Computed values

Formula; Space group; Functional; Result
tetragonal VO2; No. 87; HSE06; max abs(m) in V atomic spheres 0.79 μ_B
rhombohedral ZnMn3O7; No. 148; r2SCAN+U; "absolute difference between majority- and minority-spin VBM energies 0.30 eV; absolute difference between majority- and minority-spin CBM energies 0.64 eV"
Y3TaPt12; P4/mmm; r2SCAN; "CIELAB lightness L* 82; redness (a*) -1; color parameter b* -2; C* 2"
monoclinic C6H2Cl4; No. 14; r2SCAN+rVV10; electron effective mass 3.10 m0
tetragonal La2NiPd3Sb4; No. 115; r2SCAN; "unscreened Drude plasma energy 3.69 eV; smallest principal value of unscreened ħω_p 2.91 eV; ħω of the lowest plasmon 14.23 eV; solar absorptance of an opaque sample 45 %; visible light transmittance of a 10 nm film 30 %; hyperbolic bandwidth 0.00 eV"
trigonal Ni3Ga2Al; No. 164; r2SCAN; "reflectance at a wavelength of 450 nm 46 %; reflectance at a wavelength of 550 nm 38 %; reflectance at a wavelength of 633 nm 34 %; reflectance at a wavelength of 650 nm 35 %"
orthorhombic BaNiC2; No. 38; r2SCAN; "shear modulus 58.1 GPa; Young's modulus (Y) 145 GPa; Poisson ratio (ν) 0.25; crystallographic density Dx 5.80 g/cm³; K 94.3 GPa; universal anisotropy index A^U 0.45"
cubic Co21Ga2B6; No. 225; r2SCAN; density of states at the Fermi energy 0.89 per eV per atom
rhombohedral Mg2CuAu4Sn; No. 166; r2SCAN; "electron occupation of the 5p subshell per tin atom 3.4; band center ε_5p − EF of occupied Sn states -3.85 eV"
ScPt2Zn2; P21/m; r2SCAN; "plasma energy ħω_p 4.66 eV; √⟨v_F²⟩ 5.85 ×10⁵ m/s; ρλ 14.1 ×10⁻¹⁶ Ω m²; lowest Drude plasma frequency 3.84 eV; largest intraband plasma frequency 5.48 eV; resistivity–mean free path product along the best axis 10.6 ×10⁻¹⁶ Ω m²"
trigonal CaSc2S3; No. 164; r2SCAN; "visible light transmittance of a 10 nm film 80 %; hyperbolic bandwidth 0.69 eV; mean interband ε″ (800–2500 nm) 14"
cubic YMgIr4; No. 216; r2SCAN; average volume per atom 17.1 Å^3/atom
K2SrP4O12; I-4; r2SCAN; electron effective mass 0.54 m0
Ag4Zn4Ga; I4/mmm; r2SCAN; ΔHf 0.01 eV atom⁻¹
trigonal Ba4TiSn3Si12O36; No. 149; r2SCAN + spin-orbit coupling; r²SCAN bandgap including SOC 3.94 eV
tetragonal BaEuZr2O6; No. 123; HSE06; calculated band-gap energy 2.40 eV